Cu2HgSiSe2S2 (space group C2) by derived from AMSET without the carriers' screening of phonons (r²SCAN's bands fitted to HSE06's, with spin-orbit coupling), and from the phonons' Boltzmann equation (r²SCAN) → peak n-type ZT at 600 K with the lattice thermal conductivity scaled from 300 K 0.37
CsIn5S8 (space group C2/m) by derived from AMSET without the carriers' screening of phonons (r²SCAN's bands fitted to HSE06's, with spin-orbit coupling), and from the phonons' Boltzmann equation (r²SCAN+rVV10) → peak n-type ZT at 600 K with the lattice thermal conductivity scaled from 300 K 0.239
Ag2ZnSnS4 (space group I-42m) by derived from AMSET without the carriers' screening of phonons (r²SCAN's bands fitted to HSE06's, with spin-orbit coupling), and from the phonons' Boltzmann equation (r²SCAN) → peak n-type ZT at 600 K with the lattice thermal conductivity scaled from 300 K 0.371
AgZn2InS4 (space group I-42m) by derived from AMSET without the carriers' screening of phonons (r²SCAN's bands fitted to HSE06's, with spin-orbit coupling), and from the phonons' Boltzmann equation (r²SCAN) → peak n-type ZT at 600 K with the lattice thermal conductivity scaled from 300 K 0.1372
Cu2CdSiSeS3 (space group Pmn2_1), temperature: 300 by derived from AMSET without the carriers' screening of phonons (r²SCAN's bands fitted to HSE06's, with spin-orbit coupling), and from the phonons' Boltzmann equation (r²SCAN) → peak n-type ZT at 600 K with the lattice thermal conductivity scaled from 300 K 0.167
CuVO4 (space group Imma) by derived from AMSET without the carriers' screening of phonons (r²SCAN's bands fitted to HSE06's, with spin-orbit coupling), and from the phonons' Boltzmann equation (r²SCAN+U+rVV10) → peak n-type ZT at 600 K with the lattice thermal conductivity scaled from 300 K 0.056
RbMoSbO6 (space group Ima2) by derived from AMSET without the carriers' screening of phonons (r²SCAN's bands fitted to HSE06's, with spin-orbit coupling), and from the phonons' Boltzmann equation (r²SCAN) → peak n-type ZT at 600 K with the lattice thermal conductivity scaled from 300 K 0.0484
Zn2BeO3 (space group Cmc2_1), temperature: 300 by derived from AMSET without the carriers' screening of phonons (r²SCAN's bands fitted to HSE06's, with spin-orbit coupling), and from the phonons' Boltzmann equation (r²SCAN+rVV10) → peak n-type ZT at 600 K with the lattice thermal conductivity scaled from 300 K 0.0127
AgMg2InS4 (space group Pmn2_1), temperature: 300 by derived from AMSET without the carriers' screening of phonons (r²SCAN's bands fitted to HSE06's, with spin-orbit coupling), and from the phonons' Boltzmann equation (r²SCAN) → peak n-type ZT at 600 K with the lattice thermal conductivity scaled from 300 K 0.15
Mg2GaPN4 (space group Pmn21) by derived from AMSET without the carriers' screening of phonons (r²SCAN's bands fitted to HSE06's, with spin-orbit coupling), and from the phonons' Boltzmann equation (r²SCAN) → peak n-type ZT at 600 K with the lattice thermal conductivity scaled from 300 K 0.0078
CuAl3As2Se2 (space group P-4m2) by derived from AMSET without the carriers' screening of phonons (r²SCAN's bands fitted to HSE06's, with spin-orbit coupling), and from the phonons' Boltzmann equation (r²SCAN) → peak n-type ZT at 600 K with the lattice thermal conductivity scaled from 300 K 0.272
LaY3S6 (space group P2_1/m) by derived from AMSET without the carriers' screening of phonons (r²SCAN's bands fitted to HSE06's, with spin-orbit coupling), and from the phonons' Boltzmann equation (r²SCAN+rVV10) → peak n-type ZT at 600 K with the lattice thermal conductivity scaled from 300 K 0.077
AgCd2AlSe2S2 (space group Cm) by derived from AMSET without the carriers' screening of phonons (r²SCAN's bands fitted to HSE06's, with spin-orbit coupling), and from the phonons' Boltzmann equation (r²SCAN+rVV10) → peak n-type ZT at 600 K with the lattice thermal conductivity scaled from 300 K 0.369
Y3GaS6 (space group Cmc2_1) by derived from AMSET without the carriers' screening of phonons (r²SCAN's bands fitted to HSE06's, with spin-orbit coupling), and from the phonons' Boltzmann equation (r²SCAN) → peak n-type ZT at 600 K with the lattice thermal conductivity scaled from 300 K 0.211
ordered Cd0.6Zn0.4Te0.2Se0.8 (space group Imm2) by derived from AMSET without the carriers' screening of phonons (r²SCAN's bands fitted to HSE06's, with spin-orbit coupling), and from the phonons' Boltzmann equation (r²SCAN+rVV10) → peak n-type ZT at 600 K with the lattice thermal conductivity scaled from 300 K 0.165
ordered Mg0.2Zn0.8S (space group P3m1) by derived from AMSET without the carriers' screening of phonons (r²SCAN's bands fitted to HSE06's, with spin-orbit coupling), and from the phonons' Boltzmann equation (r²SCAN+rVV10) → peak n-type ZT at 600 K with the lattice thermal conductivity scaled from 300 K 0.0175
YCuTe2 (space group P2/m) by derived from AMSET without the carriers' screening of phonons (r²SCAN's bands fitted to HSE06's, with spin-orbit coupling), and from the phonons' Boltzmann equation (r²SCAN+rVV10) → peak n-type ZT at 600 K with the lattice thermal conductivity scaled from 300 K 0.291
CaZn2As2 (space group P-3m1) by derived from AMSET without the carriers' screening of phonons (r²SCAN's bands fitted to HSE06's, with spin-orbit coupling), and from the phonons' Boltzmann equation (r²SCAN) → peak n-type ZT at 600 K with the lattice thermal conductivity scaled from 300 K 0.5459
Sc2SeS2 (space group Immm) by derived from AMSET without the carriers' screening of phonons (r²SCAN's bands fitted to HSE06's, with spin-orbit coupling), and from the phonons' Boltzmann equation (r²SCAN) → peak n-type ZT at 600 K with the lattice thermal conductivity scaled from 300 K 0.152
CsAl(SeO4)2 (space group P-3) by derived from AMSET without the carriers' screening of phonons (r²SCAN's bands fitted to HSE06's, with spin-orbit coupling), and from the phonons' Boltzmann equation (r²SCAN) → peak n-type ZT at 600 K with the lattice thermal conductivity scaled from 300 K 0.056
Ag2MgGeS4 (space group I-4) by derived from AMSET without the carriers' screening of phonons (r²SCAN's bands fitted to HSE06's, with spin-orbit coupling), and from the phonons' Boltzmann equation (r²SCAN+rVV10) → peak n-type ZT at 600 K with the lattice thermal conductivity scaled from 300 K 0.54
ordered MgTe0.8S0.2 (space group I-4), temperature: 600, bands: hse06, carriers: electrons, doping: 19 by derived from AMSET without the carriers' screening of phonons (r²SCAN's bands fitted to HSE06's, with spin-orbit coupling), and from the phonons' Boltzmann equation (r²SCAN+rVV10) → peak n-type ZT at 600 K with the lattice thermal conductivity scaled from 300 K 0.101
Ga2TeSe2 (space group I4_1md) by derived from AMSET without the carriers' screening of phonons (r²SCAN's bands fitted to HSE06's, with spin-orbit coupling), and from the phonons' Boltzmann equation (r²SCAN+rVV10) → peak n-type ZT at 600 K with the lattice thermal conductivity scaled from 300 K 0.563
HgIn2S4 (space group Fd-3m) by derived from AMSET without the carriers' screening of phonons (r²SCAN's bands fitted to HSE06's, with spin-orbit coupling), and from the phonons' Boltzmann equation (r²SCAN+rVV10) → peak n-type ZT at 600 K with the lattice thermal conductivity scaled from 300 K 0.174